Calculated properties

Within rev-vdW-DF2, HCOOH* → COOH* + H* on EtCp-precovered Ru(10-15) (1.8 EtCp/nm²) (1.69 nm² cell) (remark: this method missed its lab check on clean surfaces' barriers; the clean surface was searched harder than the layer; the saddle is mainly another motion than the bond's breaking; the clean surface's cell may differ in width; the clean surface's value is doubtful) is found to have a ΔΔE_TS (covered − clean, each vs. gas phase) of -0.05 eV. Within r2SCAN ΔSCF on HSE06 geometries, an O atom (bonded to 2 Al at 1.74 to 1.79 Å with an angle of 116°; 3.2 Å from the defect's centre; 3.1 Å into the amorphous Al2O3 from the interface at the Si face (0001) of 4H-SiC) at an O vacancy (charge 0; 2.9 Å into the amorphous Al2O3 from the interface at the Si face (0001) of 4H-SiC) in a stack of Al2O3 on 4H-SiC(0001) (remark: atoms' shifts narrowly missed their lab check; one small model of the interface) is found to have an O 1s chemical shift relative to the same atom in the absence of the defect of -0.07 eV. Within harmonic transition-state theory on r2SCAN+rVV10//rev-vdW-DF2, dissociation of adsorbed SiH2I2 into SiHI2* and H* on Si-terminated NbSi2(10-12) (remark: the same calculation in rev-vdW-DF2 missed its lab check on barriers; an adsorbate has partly split; the barrier may be far too high, as the top wasn't joined to the reactant; it probably has a faster way to split; no saddle, as the path falls straight to the products; further bonds break past the saddle) is found to have a log10(kf/s⁻¹) at 200 °C of 8.4, a log10(kf/s⁻¹) at 300 °C of 9.1 and a log10(kf/s⁻¹) at 400 °C of 9.7. Within DFT-PBEsol, the Ta_Nb–v_Nb pair in Nb (in the lowest form on its migration path) (remark: this method missed its lab check) is found to have a relaxation volume of -7.5 Å3. Within DFT-PBEsol, the band of the bend of OH bonded to Sn (mixed with the bend of OH bonded to Si; one mode per cell) at the reacting site after the step Sn-O-H* + HfCl4 → Sn-O-HfCl3* + HCl (earlier: SnCl4 binds at O-H and loses Cl as HCl, then H2O replaces the grafted group's Cl with OH, releasing HCl (three times)) on α-cristobalite SiO2(101) with a single-silanol density of 4.9 nm⁻² (1.6 nm² cell) (remark: such values missed their lab check in r2SCAN+rVV10; the product may have lower forms) is found to have a harmonic normal-mode frequency of 888 cm⁻¹. Within transition-state theory on r2SCAN+rVV10, the reaction Y-O + NH3 → Y-NH2 + H-O of one molecule with one Y-O bond in a-Y2O3 (at one 2.44 Å bond picked as typical, with the attacked Y bonded to 6 O, and the leaving O to 4 Y at angles of 100°, 106° and 142° to the bond) (remark: not checked against measurements; a learned potential made the glass; other bonds change too; may be several orders of magnitude too high; the search is unsure in glasses with a metal; the attacked bond doesn't fully break; counted from a lower form of the glass; no tunnelling or back reaction) is found to have a log10(r/s⁻¹) for the per-bond rate r at 25 °C and an equilibrium gas pressure of 1 bar of -19.5. Within LAK ΔSCF on r2SCAN geometries, an added O atom (bonded to 4 Pt at 2.00 to 2.07 Å; 2.9 Å into the electrode from the electrode's outer plane) at interstitial O (2.9 Å into the electrode from the electrode's outer plane) in a stack of amorphous HfO2 between Pt(111) electrodes (remark: atoms' shifts narrowly missed their lab check; one small model of the interface; the stack has a lower, rebuilt form; includes a wider rearrangement of the stack) is found to have a Fermi-level-referenced O 1s binding energy (calibrated with one measured line) of 530.70 eV. An H atom (of a hydroxyl; nearest O at 0.975 and 2.20 Å; its O has Ga at 2.03 Å (which has 5 O), Ga at 2.04 Å (5 O), Zn at 2.11 Å (4 O)) at an O vacancy holding two H (charge +2; as one H on metal and a hydroxyl; the missing O was bonded to 2 Ga and 1 Zn; nearest metals Zn at 1.7 Å, Ga at 1.8 Å, Ga at 3.1 Å, Ga at 3.3 Å and Ga at 3.3 Å) in amorphous Ga-Zn-O with Ga:Zn = 2:1 was studied in HSE06 on r2SCAN geometries (remark: such values missed their lab check, which had only other elements; a learned potential made the glass; includes a lasting rearrangement of the glass), where its NQCC C_Q for ²H equals 0.270 MHz and its electric-field-gradient (EFG) asymmetry η equals 0.03. The reaction GaEt3 → GaEt2* + Et* (dissociative adsorption) on uncovered monoclinic HfO2(-111) (1.31 nm² cell) was studied in HSE06-D3(BJ)//r2SCAN+rVV10 (remark: r2SCAN+rVV10 missed its lab check on barriers; a lower path may exist), where its activation barrier from the adsorbed state equals 0.50 eV, its transition-state energy relative to the separated reactants equals -1.52 eV, its reverse activation energy equals 0.03 eV and its overall barrier height, largest energy difference between any state and a later, higher one equals 0.50 eV. ZnSe:Li (F-43m, [Li] = 1.4×10²¹ cm⁻³, 6.25% of the Zn sublattice) (periodic array of neutral dopants, at the undoped r2SCAN lattice, no spin-orbit coupling) was studied in HSE06 on r2SCAN geometries (remark: not checked against measurements), where its zone-folding-corrected Fermi velocity ratio vF(doped)/vF(undoped band) equals 0.95, its fraction of spectral weight remaining in the unfolded band at the Fermi surface (FS) equals 93 %, its projection of the band onto Li atoms at the Fermi surface equals 0.9 % and its host band weight on the substitution site before doping (at the Fermi surface) equals 1.2 %. Within DLPNO-CCSD(T)/CBS//B3LYP-D4 plus ωB97M-V/SMD solvation, the cleavage of the Si–O bond by HF in water for the SiF3-OSi(OH)3 cluster model of SiO2 (1 further explicit water, etchant at 1 mol/L, associative path) (remark: this method missed its lab check; the change with temperature is unreliable; rough, as its top isn't a saddle) is found to have a per-bond log10 TST rate (rate in s⁻¹) for 1 M etchant at T = 80 °C of 5.2. H2* + Cl* → HCl* + H* on Rh(211) predosed to 5.6 Cl per nm² (1.07 nm² cell) was studied in r2SCAN+rVV10//rev-vdW-DF2 (remark: the same calculation in rev-vdW-DF2 missed its lab check on clean surfaces' barriers; the slab's lower magnetic state isn't used), where its activation energy Ea (reference: reactants adsorbed separately) equals 1.02 eV and its ETS − E(separately adsorbed products) equals 0.89 eV. Within DD-r2SCAN, Ru_Ga in CuAu-type In0.5Ga0.5As (net spin 0 μB at charge +1 and 1 μB at charge 0) is found to have a mass-weighted lattice relaxation ΔQ between the +1 and 0 charge states of 3.08 amu^½ Å and a maximum atomic displacement between charge states +1 and 0 of 0.13 Å. Within DFT-HSE06, a regular Si-N bond near the interface of nitrided SiO2 on the polar faces of 4H-SiC (0.3 Å into the amorphous SiO2 from interface 1, the Si face, (0001), of 4H-SiC against nitrided SiO2, total charge 0, reaction: Si-N + HF → Si-F + H-N) (remark: one path at one site in one model; an end point may not be fully relaxed; not checked against measurements) is found to have a FS energy referenced to the separated reactants, neutral site and gas-phase HF of 1.10 eV. Within RPBE//r2SCAN+rVV10, the reaction P(SiH3)3(g) → P(SiH3)2* + SiH3* (dissociative adsorption) at neighbouring atoms of two dimers in one row (bare Si and bare Si) on hydrogen-passivated (2×1) reconstruction of the silicon (001) surface, outside the reaction site (2.36 nm² cell) (remark: not checked against measurements) is found to have an adsorption energy of the reactant before it reacts (negative values mean binding) of -0.39 eV and an E_rxn (product vs. separated reactants) of -1.74 eV. An In atom (bonded to 4 O; to 5 O without the defect; 2.49 Å from the defect) at an O vacancy with one H 2.5 Å away (charge -1; as H on metal; the missing O was bonded to 3 In; the metals nearest to the vacant site are In at 1.7 Å, In at 2.0 Å, In at 2.5 Å, In at 3.3 Å and In at 4.0 Å) in amorphous In2O3 was studied in HSE06 on r2SCAN geometries (remark: such values missed their lab check, which had only other elements; a learned potential made the glass; it may ionize in a larger cell; metals trap two of the electrons, and in HSE06 such forms are almost never as stable as charge +1), where its nuclear quadrupole interaction constant C_Q(¹¹⁵In) equals 284 MHz.